First-principles data

PBEsol on rescaled r2SCAN geometries run on CuAl2 (I4/mcm, No. 140), interstitial phosphorus atom (P_i), PH3 and H2 partial pressures of 1 bar each, compound formation neglected (remark: not checked against measurements) finished: common logarithm of the equilibrium P-to-host atom ratio in solid solution at 100 °C = -11.8, common logarithm of the equilibrium P-to-host atom ratio in solid solution at 400 °C = -6.0, common logarithm of the equilibrium P-to-host atom ratio in solid solution at 800 °C = -3.2
RPBE on rescaled r2SCAN geometries run on NiAl (Pm-3m), interstitial P, under 1 bar each of PH3 and H2, if no compound forms (remark: not checked against measurements) finished: common logarithm of the equilibrium P-to-host atom ratio in solid solution at 100 °C = -49.7, common logarithm of the equilibrium P-to-host atom ratio in solid solution at 400 °C = -26.8, common logarithm of the equilibrium P-to-host atom ratio in solid solution at 800 °C = -16.1
r2SCAN+rVV10 on rescaled r2SCAN geometries run on Ru (P6_3/mmc, No. 194), P bound to a monovacancy, vacancies in thermal equilibrium, P2 partial pressure of 1 bar, neglecting compound formation (remark: not checked against measurements; beyond the dilute limit, so only a formal value) finished: common logarithm of the equilibrium P-to-host atom ratio in solid solution at 100 °C = 7.2, common logarithm of the equilibrium P-to-host atom ratio in solid solution at 400 °C = 2.5, common logarithm of the equilibrium P-to-host atom ratio in solid solution at 800 °C = 0.4
r2SCAN+rVV10 on rescaled r2SCAN geometries run on IrAl (Pm-3m, No. 221), interstitial phosphorus atom (P_i), at 1 bar P2, assuming no compound formation (remark: not checked against measurements; the real crystal is probably full of vacancies, unlike this ideal one; the small cell strains the interstitial, raising its energy) finished: common logarithm of the equilibrium P-to-host atom ratio in solid solution at 100 °C = -84.7, common logarithm of the equilibrium P-to-host atom ratio in solid solution at 400 °C = -48.9, common logarithm of the equilibrium P-to-host atom ratio in solid solution at 800 °C = -32.2